First-principles data

Compound  Symmetry  System  Theory  Result  experiment
Zr4Ni  I4/m  -  DFT (r2SCAN)  crystallographic density D$_x$ 6.917 g cm⁻³; mean nearest-neighbor separation 2.791 Å; a 7.886 Å; c-axis lattice parameter 3.271 Å  -
orthorhombic PdAu$_2$Se  Cmcm  -  DFT (r2SCAN)  crystallographic density D$_x$ 12.98 g cm⁻³; mean nearest-neighbor separation 2.576 Å; a 9.058 Å; lattice parameter b 5.370 Å; c-axis lattice parameter 6.093 Å; average bond length from Au to its 13 closest atoms 3.123 Å  -
rhombohedral NbB$_2$  R$\bar{3}$m  -  DFT (r2SCAN)  crystallographic density D$_x$ 6.422 g cm⁻³; mean nearest-neighbor separation 1.962 Å; a 3.057 Å; c-axis lattice parameter 21.96 Å; average bond length from Nb to its 10 closest atoms 2.422 Å  NbB2 (hexagonal, P6/mmm): density = 6.97 g/cm³
tetragonal Co$_2$Al$_2$SiGe  P4/nmm  superlattice, 2/2 stacking  DFT-PBEsol  crystallographic density D$_x$ 5.627 g cm⁻³; mean nearest-neighbor separation 2.415 Å; a 3.830 Å; c-axis lattice parameter 10.96 Å; average bond length from Ge to its 10 closest atoms 2.602 Å; average bond length from Si to its 10 closest atoms 2.570 Å  -
rhombohedral Pd$_6$SnPb  R$\bar{3}$m  superlattice, 2/2 stacking  DFT (r2SCAN)  crystallographic density D$_x$ 12.17 g cm⁻³; mean nearest-neighbor separation 2.821 Å; a 5.710 Å; c-axis lattice parameter 27.96 Å; average bond length from Sn to its 12 closest atoms 2.837 Å; average bond length from Pb to its 12 closest atoms 2.873 Å  -
CuAu-ordered AlGaN$_2$  -  superlattice, 1/1 stacking  DFT-PBEsol  crystallographic density D$_x$ 4.744 g cm⁻³; mean nearest-neighbor separation 1.908 Å; a 3.142 Å; c-axis lattice parameter 4.423 Å; average bond length from Ga to its 4 closest atoms 1.948 Å; average bond length from Al to its 4 closest atoms 1.895 Å  -
orthorhombic Ba$_2$AgIrS$_4$  Amm2  superlattice, 2/2 stacking  DFT (r2SCAN)  crystallographic density D$_x$ 5.621 g cm⁻³; mean nearest-neighbor separation 2.599 Å; a 11.02 Å; lattice parameter b 6.939 Å; c-axis lattice parameter 10.86 Å; average bond length from Ir to its 4 closest atoms 2.349 Å  -
hexagonal La$_2$CoNi  P$\bar{6}$m2  superlattice, 2/2 stacking  DFT-PBEsol  crystallographic density D$_x$ 7.608 g cm⁻³; mean nearest-neighbor separation 2.640 Å; a 4.522 Å; c-axis lattice parameter 9.745 Å; average bond length from Co to its 2 closest atoms 2.415 Å; average bond length from Ni to its 2 closest atoms 2.458 Å  -
InS  Fm-3m  -  DFT (r2SCAN)  crystallographic density D$_x$ 5.448 g cm⁻³; mean nearest-neighbor separation 2.818 Å; a 5.636 Å; average bond length from S to its 6 closest atoms 2.818 Å  InS (Pnnm): density = 5.18 g/cm³
orthorhombic Ta$_5$Ru  Cmmm  -  DFT (r2SCAN)  crystallographic density D$_x$ 16.28 g cm⁻³; mean nearest-neighbor separation 2.780 Å; a 4.579 Å; lattice parameter b 9.832 Å; c-axis lattice parameter 4.558 Å; average bond length from Ta to its 8 closest atoms 2.817 Å  -
trigonal HfNiAuAl  P$\bar{3}$m1  -  DFT (r2SCAN)  crystallographic density D$_x$ 11.84 g cm⁻³; mean nearest-neighbor separation 2.544 Å; a 4.233 Å; c-axis lattice parameter 8.331 Å; ⟨d$_{NN}$⟩ for Hf 2.516 Å  -
tetragonal YScAu$_2$Cd$_2$  P4mm  superlattice, 2/2 stacking  DFT (r2SCAN)  crystallographic density D$_x$ 9.914 g cm⁻³; mean nearest-neighbor separation 2.979 Å; a 3.590 Å; c-axis lattice parameter 19.56 Å; average bond length from Sc to its 10 closest atoms 2.986 Å; average bond length from Y to its 10 closest atoms 3.183 Å  -
monoclinic Sc$_3$BiSbTe  P2/m  superlattice, 1/1 stacking  DFT (r2SCAN)  crystallographic density D$_x$ 6.298 g cm⁻³; mean nearest-neighbor separation 2.939 Å; a 7.260 Å; lattice parameter b 4.192 Å; c-axis lattice parameter 10.28 Å; β (conventional cell) 90.02 deg  -
orthorhombic MoWRhCo  Pmmm  superlattice, 1/1 stacking  DFT (r2SCAN)  crystallographic density D$_x$ 13.41 g cm⁻³; mean nearest-neighbor separation 2.634 Å; a 2.690 Å; lattice parameter b 5.378 Å; c-axis lattice parameter 7.562 Å; average bond length from W to its 12 closest atoms 2.684 Å  -
monoclinic Mg$_2$Cd$_4$AlGa  C2/m  superlattice, 2/2 stacking  DFT-PBEsol  crystallographic density D$_x$ 6.154 g cm⁻³; β (conventional cell) 90.04 deg  -
tetragonal TlRbLi$_2$Se$_2$  P4mm  -  DFT-PBEsol  crystallographic density D$_x$ 5.139 g cm⁻³; mean nearest-neighbor separation 2.812 Å; a 4.427 Å; c-axis lattice parameter 7.612 Å; average bond length from Se to its 4 closest atoms 2.592 Å  -
monoclinic SiGe  P2$_1$  superlattice, 4/4 stacking  hybrid DFT (HSE06)  crystallographic density D$_x$ 4.330 g cm⁻³; mean nearest-neighbor separation 2.407 Å; a 5.782 Å; lattice parameter b 5.781 Å; c-axis lattice parameter 13.86 Å; β (conventional cell) 90.01 deg  -
rhombohedral LaPtCu$_2$  R3m  -  DFT (r2SCAN)  crystallographic density D$_x$ 9.829 g cm⁻³; mean nearest-neighbor separation 2.622 Å; a 4.271 Å; c-axis lattice parameter 14.79 Å; average bond length from Pt to its 10 closest atoms 2.807 Å  -
orthorhombic AgRhCo  Pmm2  -  DFT-PBEsol  crystallographic density D$_x$ 10.85 g cm⁻³; mean nearest-neighbor separation 2.573 Å; a 2.697 Å; lattice parameter b 3.553 Å; c-axis lattice parameter 8.616 Å; average bond length from Ag to its 12 closest atoms 2.800 Å  -
trigonal Y$_2$InGaC$_2$O$_2$  P3m1  superlattice, 1/1 stacking  hybrid DFT (HSE06)  crystallographic density D$_x$ 5.964 g cm⁻³; mean nearest-neighbor separation 2.138 Å; a 3.529 Å; c-axis lattice parameter 10.80 Å; average bond length from Ga to its 4 closest atoms 2.092 Å; average bond length from In to its 4 closest atoms 2.220 Å  -
hcp Cu  -  -  DFT-PBEsol  crystallographic density D$_x$ 9.291 g cm⁻³; mean nearest-neighbor separation 2.514 Å; a 2.514 Å; c-axis lattice parameter 4.151 Å; average bond length from Cu to its 12 closest atoms 2.523 Å  Cu (fc cubic, Fm-3m): density = 8.96 g/cm³ (293 K)
cubic Pd$_6$AlIn  Fm$\bar{3}$m  superlattice, 1/1 stacking  DFT (r2SCAN)  crystallographic density D$_x$ 10.60 g cm⁻³; mean nearest-neighbor separation 2.785 Å; a 7.877 Å; average bond length from In to its 12 closest atoms 2.785 Å; average bond length from Al to its 12 closest atoms 2.785 Å  -
CoIrAl2  P4/mmm  3 + 3 superlattice  DFT-PBEsol  crystallographic density D$_x$ 10.24 g cm⁻³; mean nearest-neighbor separation 2.507 Å; a 2.925 Å; c-axis lattice parameter 17.35 Å; average bond length from Co to its 8 closest atoms 2.475 Å; average bond length from Ir to its 8 closest atoms 2.574 Å  -
tetragonal Ti$_4$NiPt  P4/mmm  superlattice, 1/1 stacking  DFT (r2SCAN)  crystallographic density D$_x$ 8.109 g cm⁻³; mean nearest-neighbor separation 2.671 Å; a 3.071 Å; c-axis lattice parameter 9.667 Å; average bond length from Ni to its 8 closest atoms 2.627 Å; average bond length from Pt to its 8 closest atoms 2.715 Å  -